First-principles data

Crystal & Symmetry & System & Theory & Remark & Result \\
\hline
half-Heusler ScPdSb & - & (1 1 1) surface plane, top layer Sc, then Pd, from the bulk band edges & r²SCAN & - & electron affinity 3.00 eV \\
orthorhombic BiSbSe$_3$ & Pnma & point defect Va$_{\mathrm{Se}}$, site 4c at 0.21 0.25 0.3 & HSE06 & further charges may be stable & transition level above valence band (+2/0) 1.14 eV; transition level below conduction band (+2/0) 0.19 eV \\